{"compound": "Al4 Sc1 Y3", "space_group": "P4/mmm", "system": "(110) slab, 7.4 Å thin film", "method": "HSEsol", "remark": "doubtful: it includes the strain energy of another functional's geometry", "surface energy σ [J/m²]": 1.36}
{"compound": "hexagonal niobium disilicide", "system": "(112̄0) slab, 6.4 Å thin film", "method": "DFT-PBEsol", "surface energy σ [J/m²]": 2.30}
{"compound": "Cr1 Hf2 N4 Ti1", "space_group": "I4̄m2", "system": "(100) slab, 6.6 Å thin film", "method": "hybrid DFT (HSE06)", "remark": "doubtful: it includes the strain energy of another functional's geometry", "surface energy σ [J/m²]": 1.13}
{"compound": "C2 Mn1 Y1", "space_group": "P6₃/mmc", "system": "(112̄0) slab, 8.4 Å thin film", "method": "DFT-PBEsol", "remark": "doubtful", "surface energy σ [J/m²]": 1.90}
{"compound": "Ba1 Bi1 F1 S2", "space_group": "P4/nmm", "system": "(100) slab, 10.3 Å thin film", "method": "DFT-PBEsol", "surface energy σ [J/m²]": 0.54}
{"compound": "Au5 Co1 In4", "space_group": "Cm", "system": "(010) slab, 4.4 Å thin film", "method": "PET-OMat-S (machine-learned potential)", "surface energy σ [J/m²]": 0.66}
{"compound": "Heusler TiNi₂Sn", "system": "(110) slab, 6.4 Å thin film", "method": "N12", "remark": "doubtful: it includes the strain energy of another functional's geometry", "surface energy σ [J/m²]": 1.79}
{"compound": "Ca1 La2 Ru1", "space_group": "C2/m", "system": "(100) slab, 6.3 Å thin film", "method": "r²SCAN+SOC", "remark": "doubtful: it includes the strain energy of another functional's geometry", "surface energy σ [J/m²]": 0.44}
{"compound": "La2 N3 O1 Ta1", "space_group": "Immm", "system": "(100) slab, 7.9 Å thin film", "method": "r²SCAN+rVV10", "surface energy σ [J/m²]": 1.48}
{"compound": "Ag1 Cu4 Pt2", "space_group": "R3m", "system": "(112̄0) slab, 4.0 Å thin film", "method": "DFT-PBEsol", "surface energy σ [J/m²]": 1.96}
{"compound": "In1 Ir2 Nb2", "space_group": "P4/mbm", "system": "(100) slab, 11.5 Å thin film", "method": "BEEF-vdW", "surface energy σ [J/m²]": 2.21}
{"compound": "NbPtCu", "space_group": "P-6m2", "system": "(11-20) surface, 10.8 Å film", "method": "DFT (LDA)", "remark": "doubtful: it includes the strain energy of another functional's geometry", "surface energy σ [J/m²]": 2.91}
{"compound": "Al2 As3 Ga1", "space_group": "Cmc2₁", "system": "(110) slab, 12.0 Å thin film", "method": "MACE-MPA-0 (machine-learned potential)", "surface energy σ [J/m²]": 0.54}
{"compound": "ordered PbS₀.₂₅Se₀.₇₅", "space_group": "C2/m", "system": "(010) slab, 8.6 Å thin film", "method": "DFT-PBEsol", "surface energy σ [J/m²]": 0.36}
{"compound": "F6 K1 U1", "space_group": "R3̄", "system": "(112̄0) slab, 7.7 Å thin film", "method": "DFT (r2SCAN)", "surface energy σ [J/m²]": 0.13}
{"compound": "Al2 As3 Ga3 N3 Sb1", "space_group": "P31m", "system": "(101̄0) slab, 15.4 Å thin film", "method": "PET-MAD-S 1.6+D3(BJ) (machine-learned potential)", "surface energy σ [J/m²]": -0.50}
{"compound": "Ag2 In1 Y3", "space_group": "P4/mmm", "system": "(110) slab, 7.6 Å thin film", "method": "DFT (r2SCAN)", "surface energy σ [J/m²]": 1.07}
{"compound": "CaAu3Zn3", "space_group": "P63/m", "system": "(11-20) surface, 8.3 Å film", "method": "DFT (LDA)", "remark": "doubtful: it includes the strain energy of another functional's geometry", "surface energy σ [J/m²]": 1.43}
{"compound": "Sr2CdO3", "space_group": "P-3m1", "system": "(10-10) surface, 9.2 Å film", "method": "r²SCAN+rVV10", "surface energy σ [J/m²]": 1.56}
{"compound": "As1 Au1 Te4", "space_group": "C2/m", "system": "(010) slab, 8.4 Å thin film", "method": "BLYP", "remark": "doubtful: it includes the strain energy of another functional's geometry", "surface energy σ [J/m²]": 0.19}
{"compound": "CaNi4Sb2", "space_group": "P42/mnm", "system": "(100) surface, 11.3 Å film", "method": "DFT (r2SCAN)", "surface energy σ [J/m²]": 0.91}
{"compound": "Pd3 V1", "space_group": "Pm3̄m", "system": "(111) slab, 6.6 Å thin film", "method": "BEEF-vdW", "remark": "doubtful: it includes the strain energy of another functional's geometry", "surface energy σ [J/m²]": 1.53}
{"compound": "As2 Pd1 Y2", "space_group": "P6₃mc", "system": "(101̄0) slab, 7.4 Å thin film", "method": "PET-OMat-S (machine-learned potential)", "surface energy σ [J/m²]": 1.34}
{"compound": "Co5 Fe1", "space_group": "P6̄2m", "system": "(101̄0) slab, 14.8 Å thin film", "method": "DFT (LDA)", "remark": "doubtful: it includes the strain energy of another functional's geometry", "surface energy σ [J/m²]": 3.49}